DFT results

a Ga vacancy decorated with H near the Al2O3 on As-terminated In0.5Ga0.5As(001) interface (5.4 Å into the In0.5Ga0.5As from interface 1, the upper As-terminated (001) face of In0.5Ga0.5As against Al2O3) was studied in TASK (remark: one site in one model; a metastable level in HSE06; the same calculation in HSE06 missed its lab check), where its defect transition level (-1/-2) above EV of In0.5Ga0.5As equals 0.18 eV.